Formula & Space group & Case & expt. & Theory & Conduction-band effective mass [m₀] \\
\hline
InAl$_3$N$_4$ & Pm, monoclinic & +3% (001) biaxial strain & - & PBE & 0.22 \\
α-Si3N4 & P31c & +0.5% biaxial strain in the (0001) plane & Si3N4 (amorphous): electron mass 0.5 m_e (film, approximate value) & PBEsol & 0.69 \\
MgZn$_2$S$_3$ & Cc, monoclinic & [001], [010] shear strain component = +5.4% & - & LDA & 0.20 \\
WMo$_3$S$_8$ & P-6m2, hexagonal & - & - & PBE+D3(BJ) & 0.58 \\
GeSnSi$_4$N$_8$ & P1, triclinic & +1.2% uniaxial deformation along [100] & - & GFN1-xTB (tight binding) & 0.76 \\
KAgO & I4/mmm, tetragonal & - & - & PBEsol & 0.54 \\
In$_3$GaSe$_3$S & - & 2D sheet, in-plane ε$_{xx}$ = ε$_{yy}$ = -1.5% & - & r2SCAN & 0.25 \\
Y$_2$ScGaN$_4$ & R-3m, rhombohedral & - & - & PBEsol & 0.30 \\